{"formula": "otherwise clean Si0.25Ge0.75(001)-2×1", "case": "band of the Si-H stretch of SiH bonded to three Ge (one mode per cell) at the reacting site before the step H* + H* → H2(g) (at neighbouring atoms of two dimers in one row (Si-H and Si-H)), 2.5 nm² cell", "xc": "r2SCAN+rVV10", "remark": "not checked against measurements", "IR intensity per cell with the field normal to the surface [km/mol]": 16}
{"formula": "ordered Hf0.5Zr0.5O2", "sg": "Pc", "case": "Al(Hf)–La(Zr) complex, polar orthorhombic phase, Hf and Zr in alternate (001) planes, charge -1, spin 1/2, about C1 symmetry, nucleus: O with 2 Zr at 2.05 to 2.16 Å and 1 Hf at 2.12 Å, 4.57 Å from the atom with the most spin", "xc": "r2SCAN on HSE06 geometries", "remark": "this charge is never the stable one; in a test radical the isotropic part was over 25% off the all-electron value", "¹⁷O hyperfine coupling (A_xx + A_yy + A_zz)/3 [MHz]": -3.21, "axial component of the ¹⁷O hyperfine tensor, (A∥ − A_iso)/2 [MHz]": -3.48}
{"formula": "(CH3)2NNH2* → N(CH3)2* + NH2* on NH-precovered Ir(111) (7.8 NH/nm²)", "case": "1.03 nm² of surface per periodic cell", "xc": "harmonic transition-state theory on rev-vdW-DF2", "remark": "this method missed its lab check on clean surfaces' barriers; the layer has a lower arrangement that the search missed; may be too fast, as any rise to the separated fragments isn't counted", "log10(k_f/s⁻¹) at 200 °C": 3.6, "log10(k_f/s⁻¹) at 300 °C": 4.9, "log10(k_f/s⁻¹) at 400 °C": 5.8}
{"formula": "adsorbate-free GaSb(110)", "case": "reaction As(CH3)3(g) → As(CH3)2* + CH3* (dissociative adsorption; As(CH3)2 goes to the Sb atom and CH3 to the Ga atom) at two bonded surface atoms (bare Ga and bare Sb), cell cross-section 1.58 nm² parallel to the surface", "xc": "HSE06-D3(BJ)//r2SCAN+rVV10", "remark": "r2SCAN+rVV10 missed its lab check on barriers; a lower path may exist; one fragment hasn't reached its own site; other bonds change too", "activation energy of the reverse reaction [eV]": -0.01}
{"formula": "Ge(111) surface with each topmost Ge atom bonded to one H atom", "case": "etch step (*Ge)Si(OH)3 + HF(g) + H2O(g) → *GeH + H2O(g) + SiF(OH)3(g) (HF breaking the last Si-Ge back bond, with H2O as the proton's relay), computational cell spanning 1.25 nm² in the surface plane", "xc": "HSE06-D3(BJ)//r2SCAN+rVV10", "remark": "r2SCAN+rVV10 missed its lab check on barriers", "forward barrier from the adsorbed state [eV]": 1.23, "relative TS energy (separated reactants = 0) [eV]": 0.20, "reverse activation energy relative to the adsorbed products [eV]": 1.79}
{"formula": "tellurobismuthite (Bi2Te3)", "case": "Ti(i) defect", "xc": "DFT-HSE06", "remark": "a lower state may be missing; spin-orbit coupling matters here, and is left out; less sure for a partly filled d or f shell; a charge may not be stable; this method missed its lab check", "(+2/+3) triple donor level above the valence band [eV]": 0.30, "(+2/+3) triple donor level below the conduction band [eV]": 0.57}
{"formula": "reactant-side complex (gas-phase ligand exchange, VCl4 + Al(C2H5)3 → V(C2H5)Cl3 + Al(C2H5)2Cl)", "case": "multiplicity: doublet", "xc": "PBE0-D3(BJ)//ωB97X-D3(BJ)", "remark": "not checked against measurements", "enthalpy at 298 K with respect to the infinitely separated reactants [kJ/mol]": -29.4}
{"formula": "V_Ga near the SiO2/GaN(1-100) interface", "case": "3.4 Å inside the GaN layer from interface no. 2, 4-fold N coordination", "xc": "DFT-HSE06", "remark": "one site in one model; shallow levels aren't counted; the defect moves or rebonds away from this site", "stable charge state at the VBM of GaN [e]": 4, "stable defect charge state at E_F = E_C of GaN [e]": -3}
{"formula": "oxidation of the Si-Si bond in the silicon cluster model SiH2(SiH3)-SiH3 by H2SO5 in aqueous solution", "case": "one-step oxidation mechanism, with 3 additional explicit waters, etchant as a preformed complex at 1 M", "xc": "ωB97M-V/C-PCM//B3LYP-D4", "remark": "this method missed its lab check; the change with temperature is unreliable; another saddle is lower in this method", "log10 k (Eyring, per bond, k in s⁻¹, 80 °C, 1 M preassociated etchant)": -11.1, "log10 k (Eyring, per bond, k in s⁻¹, 130 °C, 1 M preassociated etchant)": -9.3}
{"formula": "indium zinc oxide (amorphous, 1 In per 3 Zn)", "case": "Zn atom (bonded to 4 O at 1.87 to 2.10 Å), no defects, quench #6", "xc": "HSE06 on r2SCAN geometries", "remark": "such values missed their lab check; a learned potential made the glass", "⁶⁷Zn quadrupole coupling constant (C_Q) [MHz]": 30.9}
{"formula": "a-InGaZnO (In:Ga:Zn = 3:2:1)", "case": "O atom (of a hydroxyl; neighbours Ga at 2.04 Å (which has 5 O), Zn at 2.19 Å (5 O), In at 2.21 Å (7 O); H at 0.974 Å; 0.97 Å from the defect) at interstitial H (charge +1; as a hydroxyl; nearest metals Zn at 2.3 Å, Ga at 2.4 Å, In at 2.6 Å, Ga at 3.0 Å and In at 3.0 Å)", "xc": "DFT-r2SCAN", "remark": "not checked against measurements; a learned potential made the glass; without the cell's charged background, about 0.2 eV higher per unit of positive charge; with the core hole its sign may differ", "initial-state O 1s core-level binding energy shift relative to the O average in the defect-free film [eV]": 0.91, "initial-state chemical shift of the O 1s XPS binding energy from the same atom's defect-free value [eV]": 1.49}
{"formula": "Si(OEt)4 adsorbed on bare Cu(100)", "case": "coverage 0.99 per nm², intact", "xc": "r2SCAN+rVV10", "remark": "this method missed its lab check", "E_slab+ads − E_slab − E_ads,free [eV]": -1.52}
{"formula": "aqueous-phase reaction of H2O2 with the titanium silicate model cluster Ti(OH)3–OSi(OH)3 that breaks the Ti–O bond but preserves the O–O bond", "case": "3 additional explicit water molecules, 1 M etchant, pathway in which the metal first binds the incoming group", "xc": "PBE0-D3(BJ)/SMD//B3LYP-D4", "remark": "this method missed its lab check; includes the metal's uptake of water; the metal may hold too few waters; forms with a further bridge, which can be much lower, were left out", "G(INT3) − G(separated reactants) at 25 °C with the bond intact and a new non-water group bound to the metal [kJ/mol]": -37.9, "Gibbs free energy of the fourth transition state (H transfer) relative to the separated reactants at 25 °C [kJ/mol]": -1.1, "fourth-intermediate Gibbs energy measured from the separated reactants, with the bond whole and a new group other than water on the metal, 25 °C [kJ/mol]": -12.0, "free-energy difference at 25 °C (fifth transition state, with Ti–O cleavage, minus separated reactants) [kJ/mol]": 4.5, "relative Gibbs energy of the post-reaction complex (25 °C, separated reactants as zero) [kJ/mol]": -11.7}
{"formula": "the reaction Ru(acac)2* → Ru(CH3C(O)CHC(CH2)O)(acac)* + H* on Al/Ru-terminated RuAl(110)", "case": "acac: acetylacetonate", "xc": "RPBE//rev-vdW-DF2", "remark": "this method puts whole depositions too far uphill", "reaction energy at infinite separation of the adsorbed species [eV]": 0.11}
{"formula": "the reaction Ti(N(CH3)2)3(Cp)* → Ti(CH3NCH2)(N(CH3)2)2(Cp)* + H* on Si-terminated C49-TiSi2(021) (axes a < c < b)", "xc": "optB88-vdW//rev-vdW-DF2", "remark": "this method puts whole depositions too far uphill", "reaction energy at infinite separation of the adsorbed species [eV]": -0.25}
{"formula": "V_OH defect (one H inside an O vacancy) in a-In-Si-Zn-O with In:Si:Zn = 3:1:2", "case": "Si-bound H in charge state +1, bond length 1.49 Å, min. H···O separation 2.49 Å", "xc": "DFT-r2SCAN", "remark": "a learned potential made the glass; this method's wavenumbers just missed their lab check", "highest harmonic vibrational frequency of H [1/cm]": 2110, "Bader charge of H [e]": -0.73}
{"formula": "shorted capacitor of wurtzite Al0.67Sc0.33N (0001) on Al(111) and under Ru(0001)", "case": "8 cation planes thick, ordered alloy with zigzag chains of the rarer cation, fcc Al and hcp Ru strained to fit the film, abrupt single-domain model, polarized away from the top interface", "xc": "RPBE on r2SCAN+rVV10 geometries", "remark": "not checked against measurements", "normal component of the electric field within the film (negative if directed against the polarisation) [MV/cm]": -1.6}
{"formula": "pristine (-111) facet of m-ZrO2", "case": "I atom (bonded to Zr of the surface) of intact adsorbed SiH2I2, adsorbate coverage of 0.75 per nm²", "xc": "r2SCAN ΔSCF on r2SCAN+rVV10 geometries", "remark": "its lab check passed, but had no case like this; partly dissociated, with a bond stretched by over 18%; at best metastable, as a reacted form is lower", "I 3d5/2 binding energy (referenced to the vacuum level of the adsorbate-free surface, calibrated to one measured line) [eV]": 624.15}
{"formula": "AlV2C", "sg": "P63/mmc", "case": "Pd(V) defect", "xc": "DFT-r2SCAN", "local magnetic moment on Pd [Bohr magnetons]": 0, "relaxation volume [Å3]": 4.3, "shortest palladium-carbon distance [angstrom]": 2.28, "shortest palladium-aluminum distance [angstrom]": 2.51, "shortest palladium-vanadium distance [angstrom]": 2.91}
{"formula": "the reaction RhF4* → RhF3* + F* on Al/Rh-terminated RhAl(110) precovered with 7.9 C per nm²", "case": "1.01 nm² cell", "xc": "r2SCAN+rVV10//rev-vdW-DF2", "remark": "this method puts whole depositions too far uphill; the surface itself rearranges; the layer rearranges into a lower form than its reference; a bond is so stretched that an adsorbate may be little more than its pieces; an adsorbed state may be short-lived; the layer rearranges into a higher form than its reference, and a lower one may exist; the layer has a lower arrangement that the search missed; may include a further rebuilding of the surface; the layer is metastable", "reaction energy at infinite separation of the adsorbed species [eV]": -1.86}
{"formula": "RuOF4* → RuF4* + O* on Ru(0001) already carrying 11.8 × 10¹⁴ Si adatoms/cm²", "case": "1.02 nm² of surface per periodic cell", "xc": "optB88-vdW//rev-vdW-DF2", "remark": "the same calculation in rev-vdW-DF2 missed its lab check on clean surfaces' barriers; the surface itself rearranges; an adsorbed state may be short-lived; it may split as it lands; the layer has a lower arrangement that the search missed; no saddle was found on the path; further bonds break past the saddle", "energy barrier of the proposed pathway from the adsorbed reactant [eV]": 0.00}
{"formula": "HfSiO4", "sg": "I41/amd", "case": "interstitial Cu", "xc": "DFT-HSE06", "closest copper–oxygen distance, charge state +2 [angstrom]": 1.85, "closest copper–oxygen distance, charge state +1 [angstrom]": 1.94, "closest copper–oxygen distance, charge state -1 [angstrom]": 2.07}
{"formula": "a Si dangling bond (backed by two Ge and one O) near the interface of HfO2/SiO2 on Si0.75Ge0.25(001) strained to Si", "case": "0.4 Å into the Si0.75Ge0.25 from interface 4, the lower (001) face of Si0.75Ge0.25 against SiO2, total charge 0, reaction: Si• + HF → Si-F + H", "xc": "DFT-r2SCAN", "remark": "one path at one site in one model; the released atom ends up bonded, not free; an end point may not be fully relaxed; more than one step, with one saddle converged; the path dips below its start; not checked against measurements", "E_TS − E_IS [eV]": 1.48}
{"formula": "zinc-blende ZnS", "sg": "F-43m", "case": "vacancy of S next to interstitial H, charge -1, C2v symmetry, local vibrational mode: the 3rd highest of 3, a bend or wag of H across its bonds to Zn and Zn", "xc": "DFT-r2SCAN", "remark": "the cell may be too small", "harmonic vibrational wavenumber [1/cm]": 602, "harmonic frequency calculated in the 64-atom host supercell with one k-point [1/cm]": 594, "harmonic frequency with the defect's H replaced by D [1/cm]": 440}
{"formula": "Si-O hydrolysis of SiF3-OSn(OH)3(aq) by H2O (Sn silicate cluster)", "case": "+3 explicit H2O, pure H2O, associative", "xc": "ωB97M-V/SMD//B3LYP-D4", "remark": "this method missed its lab check; the metal has fewer neighbors than in many solids, so may react far more easily than its film; the metal may hold too few waters; forms with a further bridge, which can be much lower, were left out", "gas-phase electronic term ΔE‡_gas of the Gibbs energy of activation at 25 °C [kJ/mol]": 62.0, "implicit-solvent correction to the activation free energy at 25 °C [kJ/mol]": -28.6, "ZPE correction to the activation free energy at 25 °C [kJ/mol]": -2.6, "ΔH‡_thermal (25 °C, excl. ZPE) [kJ/mol]": -7.0, "entropic barrier −TΔS‡ at 25 °C [kJ/mol]": 16.3}
{"formula": "acid hydrolysis of the Si–N bond in the silicon nitride cluster model Si(NH2)2(OH)-NHSiH3 by H3O⁺ in aqueous solution", "case": "1 extra explicit H2O, etchant concentration 1 mol/L, stepwise via adduct", "xc": "r2SCAN-D4/SMD//B3LYP-D4", "remark": "this method missed its lab check; with so few waters the separated reactants lie too high, so the etchant seems too reactive", "free energy of adduct intermediate IM3 with respect to the isolated reactants at 25 °C [kJ/mol]": -70.6, "TS4 Gibbs energy ΔG referenced to the separate reactants at 25 °C (Si–N bond rupture) [kJ/mol]": -53.2, "relative Gibbs energy of the post-reaction complex (25 °C, separated reactants as zero) [kJ/mol]": -134.2}
{"formula": "gas-phase ligand exchange Ti(N(CH3)2)2Cl2 + Zn(C2H5)2 → Ti(N(CH3)2)2(C2H5)Cl + Zn(C2H5)Cl", "xc": "PW6B95-D3(BJ) on a saddle from the learned potential OrbMol-v2", "remark": "not checked against measurements; DFT didn't confirm this saddle", "electronic energy of the singlet transition state relative to the separated reactants [kJ/mol]": -24.6}
{"formula": "Al(CH3)2Cl* dissociation to Al(CH3)Cl* and CH3* on Al–Ir-terminated IrAl(110) with an adlayer of 3.9 Al atoms nm⁻²", "case": "1.02 nm² of surface per periodic cell", "xc": "harmonic transition-state theory on rev-vdW-DF2", "remark": "this method missed its lab check on clean surfaces' barriers; it may split as it lands; the saddle is mainly another motion than the bond's breaking; may be too fast, as any rise to the separated fragments isn't counted; further bonds break past the saddle", "log10(k_f/s⁻¹) at 200 °C": 6.3, "log10(k_f/s⁻¹) at 300 °C": 7.4, "log10(k_f/s⁻¹) at 400 °C": 8.1}
{"formula": "amorphous Ta3N5", "case": "reaction Ta-N + NH3 → Ta-NH2 + H-N of one molecule with one Ta-N bond, at one 1.97 Å bond picked for a low transition state, with the attacked Ta bonded to 5 N, and the leaving N to 3 Ta at angles of 100° and 135° to the bond", "xc": "PBE0-D3(BJ) on r2SCAN+rVV10 geometries", "remark": "the same calculation in r2SCAN+rVV10 missed its lab check on reaction energies; a learned potential made the glass; other bonds change too; the search is unsure in glasses with a metal; the attacked bond doesn't fully break", "energy change on reaction, starting from the free gas and the gas-free glass (negative when favoured) [eV]": -0.47}
{"formula": "AlN", "case": "Li(Al)–Si(Al) complex, global-minimum configuration found for each charge state", "xc": "DFT-HSE06", "remark": "not checked against measurements", "minimum principal component of the elastic dipole tensor for q = 0 (positive = expansive) [eV]": -3.6, "intermediate principal elastic dipole component, charge 0 (sign convention: positive = expansive) [eV]": 0.3, "maximum eigenvalue of the elastic dipole tensor P_ij for q = 0 (positive = expansive) [eV]": 2.1}
{"formula": "Ta(NMe2)5 adsorbed on fluorinated rutile TiO2(110), with 5.2 terminal F and 5.2 bridging F per nm²", "case": "associative (non-dissociative) adsorption at 0.87 nm⁻²", "xc": "rev-vdW-DF2//r2SCAN+rVV10", "remark": "not checked against measurements; its spin isn't that in which it was relaxed; the gap nearly closes, so it's sensitive to the cell and method; depends on the slab's thickness; the surface is metastable, as it has a lower form; at best metastable, as a reacted form is lower in r2SCAN+rVV10", "E_slab+ads − E_slab − E_ads,free [eV]": -1.48}
{"formula": "indium zinc oxide (amorphous, 1 In per 5 Zn)", "case": "Zn atom (bonded to 4 O at 1.96 to 2.03 Å), no defects, quench #3", "xc": "HSE06 on r2SCAN geometries", "remark": "such values missed their lab check; a learned potential made the glass", "⁶⁷Zn quadrupole coupling constant (C_Q) [MHz]": 10.8}